DD-RSH-CAM gives an As atom occupying a Hf lattice site (AsHf) in hafnon (hafnium silicate) a nearest-neighbor As-O distance (charge state -2) of 2.17 angstrom, an As off-site displacement, q = -2 of 0.01 angstrom, a nearest-neighbor As-O distance (charge state -3) of 2.13 angstrom and an As off-site displacement, q = -3 of 0.24 angstrom.
HSE06 gives an As atom occupying an O lattice site (AsO) in cubic scandium oxide (Ia3̄) a nearest-neighbor As-O distance (charge state +1) of 1.89 angstrom, an As off-site displacement, q = +1 of 0.86 angstrom, a nearest-neighbor As-Sc distance (charge state -1) of 2.37 angstrom and an As off-site displacement, q = -1 of 0.53 angstrom.
r2SCAN gives interstitial As (Asᵢ) in wurtzite beryllium oxide (P6₃mc) (remark: this charge state isn't settled) a nearest-neighbor As-O distance (charge state +5) of 1.80 angstrom, a nearest-neighbor As-O distance (charge state +3) of 1.79 angstrom, a nearest-neighbor As-O distance (charge state +1) of 1.83 angstrom, a nearest-neighbor As-O distance (charge state 0) of 1.78 angstrom and a nearest-neighbor As-O distance (charge state -1) of 1.84 angstrom.
HSE06 gives an As atom occupying a Ta lattice site (AsTa) in ferroelectric lithium tantalate a nearest-neighbor As-O distance (charge state +1) of 1.79 angstrom, an As off-site displacement, q = +1 of 0.21 angstrom, a nearest-neighbor As-O distance (charge state 0) of 1.80 angstrom, an As off-site displacement, q = 0 of 0.03 angstrom, a nearest-neighbor As-O distance (charge state -2) of 1.83 angstrom and an As off-site displacement, q = -2 of 0.25 angstrom.
DD-RSH-CAM gives As on Li's site in ferroelectric LiNbO3 (R3c) (remark: this charge state isn't settled) a nearest-neighbor As-O distance (charge state +4) of 1.81 angstrom, an As off-site displacement, q = +4 of 0.23 angstrom, a nearest-neighbor As-O distance (charge state +2) of 1.84 angstrom and an As off-site displacement, q = +2 of 0.27 angstrom.
r2SCAN gives an As atom occupying a Ga lattice site (AsGa) in ZnInGaO₄ (indium gallium zinc oxide) (R3m) (remark: this charge state isn't settled) a nearest-neighbor As-O distance (charge state +2) of 1.77 angstrom, an As off-site displacement, q = +2 of 0.01 angstrom, a nearest-neighbor As-O distance (charge state 0) of 1.98 angstrom and an As off-site displacement, q = 0 of 0.04 angstrom.
r2SCAN predicts that interstitial As in anatase TiO2 (I41/amd) (remark: this charge state isn't settled) has a nearest-neighbor As-O distance (charge state +1) of 1.83 angstrom.
DD-RSH-CAM gives an As atom occupying a Si lattice site (AsSi) in sinoite (disilicon dinitride oxide) a nearest-neighbor As-O distance (charge state +1) of 1.68 angstrom, an As off-site displacement, q = +1 of 0.02 angstrom, a nearest-neighbor As-N distance (charge state -1) of 1.87 angstrom, an As off-site displacement, q = -1 of 0.38 angstrom, a nearest-neighbor As-N distance (charge state -3) of 1.92 angstrom and an As off-site displacement, q = -3 of 0.62 angstrom.
DD-RSH-CAM gives an As atom occupying a Nb lattice site (AsNb) in ζ-niobium pentoxide a nearest-neighbor As-O distance (charge state 0) of 1.74 angstrom, an As off-site displacement, q = 0 of 0.16 angstrom, a nearest-neighbor As-O distance (charge state -2) of 1.73 angstrom and an As off-site displacement, q = -2 of 0.33 angstrom.
DD-RSH-CAM predicts that As on Ba's site in tetragonal BaTiO3 (P4mm) (remark: the perfect host is probably unstable at 0 K) has a nearest-neighbor As-O distance (charge state +3) of 1.72 angstrom, an As off-site displacement, q = +3 of 1.41 angstrom, a nearest-neighbor As-O distance (charge state +2) of 1.81 angstrom, an As off-site displacement, q = +2 of 1.17 angstrom, a nearest-neighbor As-O distance (charge state +1) of 1.81 angstrom and an As off-site displacement, q = +1 of 0.98 angstrom.
HSE06 gives an As atom occupying a Zr lattice site (AsZr) in zircon (ZrSiO₄) a nearest-neighbor As-O distance (charge state +1) of 1.85 angstrom, an As off-site displacement, q = +1 of 0.41 angstrom, a nearest-neighbor As-O distance (charge state -1) of 1.96 angstrom and an As off-site displacement, q = -1 of 0.28 angstrom.
r2SCAN predicts that interstitial As (Asᵢ) in HfZrO₄ (HZO) (P2₁) (ordered alloy) has a nearest-neighbor As-O distance (charge state +5) of 1.81 angstrom, a nearest-neighbor As-O distance (charge state +3) of 1.74 angstrom, a nearest-neighbor As-O distance (charge state +1) of 1.85 angstrom and a nearest-neighbor As-O distance (charge state -1) of 1.87 angstrom.
HSE06 predicts that an As atom occupying a Ti lattice site (AsTi) in macedonite (lead titanate) has a nearest-neighbor As-O distance (charge state +1) of 1.70 angstrom, an As off-site displacement, q = +1 of 0.01 angstrom, a nearest-neighbor As-O distance (charge state -1) of 1.74 angstrom and an As off-site displacement, q = -1 of 0.24 angstrom.
r2SCAN gives As on O's site in rutile SnO2 (P42/mnm) a nearest-neighbor As-O distance (charge state +5) of 1.78 angstrom, an As off-site displacement, q = +5 of 1.53 angstrom, a nearest-neighbor As-O distance (charge state +3) of 1.83 angstrom, an As off-site displacement, q = +3 of 1.28 angstrom, a nearest-neighbor As-O distance (charge state +1) of 1.92 angstrom and an As off-site displacement, q = +1 of 0.86 angstrom.
HSE06 gives As on Hf's site in HfO2 (P42/nmc) (remark: this charge state isn't settled) a nearest-neighbor As-O distance (charge state +1) of 1.71 angstrom, an As off-site displacement, q = +1 of 0.00 angstrom, a nearest-neighbor As-O distance (charge state -1) of 1.81 angstrom, an As off-site displacement, q = -1 of 0.46 angstrom, a nearest-neighbor As-O distance (charge state -3) of 2.04 angstrom and an As off-site displacement, q = -3 of 1.03 angstrom.
DD-RSH-CAM predicts that an As atom occupying a F lattice site (AsF) in rhombohedral yttrium oxyfluoride has a nearest-neighbor As-O distance (charge state +4) of 1.74 angstrom, an As off-site displacement, q = +4 of 0.37 angstrom, a nearest-neighbor As-O distance (charge state +2) of 1.82 angstrom, an As off-site displacement, q = +2 of 0.39 angstrom, a nearest-neighbor As-O distance (charge state 0) of 1.93 angstrom and an As off-site displacement, q = 0 of 0.77 angstrom.
DD-RSH-CAM gives an As atom occupying a Ge lattice site (AsGe) in α-quartz germanium dioxide (P3₁21) a nearest-neighbor As-O distance (charge state +1) of 1.65 angstrom, an As off-site displacement, q = +1 of 0.05 angstrom, a nearest-neighbor As-O distance (charge state -1) of 1.74 angstrom and an As off-site displacement, q = -1 of 0.24 angstrom.
HSE06 gives an As atom occupying a Zr lattice site (AsZr) in ferroelectric orthorhombic zirconia a nearest-neighbor As-O distance (charge state +1) of 1.78 angstrom, an As off-site displacement, q = +1 of 0.28 angstrom, a nearest-neighbor As-O distance (charge state -1) of 1.82 angstrom and an As off-site displacement, q = -1 of 0.42 angstrom.
HSE06 predicts that an As atom occupying an O lattice site (AsO) in magnesium aluminate spinel has a nearest-neighbor As-O distance (charge state +3) of 1.92 angstrom, an As off-site displacement, q = +3 of 1.08 angstrom, a nearest-neighbor As-Mg distance (charge state +2) of 2.52 angstrom, an As off-site displacement, q = +2 of 0.76 angstrom, a nearest-neighbor As-Mg distance (charge state +1) of 2.40 angstrom and an As off-site displacement, q = +1 of 0.65 angstrom.
DD-RSH-CAM predicts that an As atom occupying an O lattice site (AsO) in α-quartz silica (P3₂21) has a nearest-neighbor As-O distance (charge state +2) of 2.00 angstrom, an As off-site displacement, q = +2 of 1.08 angstrom, a nearest-neighbor As-O distance (charge state +1) of 2.01 angstrom, an As off-site displacement, q = +1 of 1.12 angstrom, a nearest-neighbor As-Si distance (charge state 0) of 2.24 angstrom and an As off-site displacement, q = 0 of 0.82 angstrom.
HSE06 predicts that an As atom occupying an O lattice site (AsO) in ceria (CeO₂) (Fm3̄m) (remark: this charge state isn't settled) has a nearest-neighbor As-O distance (charge state +7) of 1.85 angstrom, an As off-site displacement, q = +7 of 0.00 angstrom, a nearest-neighbor As-O distance (charge state +5) of 1.76 angstrom, an As off-site displacement, q = +5 of 0.35 angstrom, a nearest-neighbor As-O distance (charge state +3) of 1.80 angstrom and an As off-site displacement, q = +3 of 0.41 angstrom.
r2SCAN gives an As atom occupying a Sr lattice site (AsSr) in cubic perovskite strontium titanate a nearest-neighbor As-O distance (charge state +1) of 1.84 angstrom and an As off-site displacement, q = +1 of 0.85 angstrom.
HSE06 predicts that interstitial As (Asᵢ) in cuprite (cuprous oxide) (remark: this charge state isn't settled) has a nearest-neighbor As-O distance (charge state +1) of 1.80 angstrom and a nearest-neighbor As-O distance (charge state -1) of 1.84 angstrom.